Computed values

r2SCAN+rVV10 run on Pt_3/β-Si3N4(10-10) with surface NH2 and NH densities of 4.5 and 4.5 nm⁻², respectively, unreacted with the surface (remark: this method missed its lab check; may include a change of the surface itself) finished: energy change on going from the flat-lying to the heaped or upright form = 0.22 eV